DFT results

Formula, Space group, Method, Remark, Result, measured
Ba₃SrCo₂O₉, "P-3m1, #164", HSE, -, maximum atom-resolved spin moment 1.924 Bohr magnetons, -
MnS, "Fm-3m, #225", GGA-PBEsol, not the ground state, Debye temperature derived from elastic moduli 413.8 K, "Debye temperature = 419 K (NaCl type, from elastic constants)"